Computed values

## Nd2NiO4 (Fmmm), at 5 GPa
DFT (PBEsol) results
first-shell Nd bond distance (max.): 2.680 Å
volume change: -2.757 %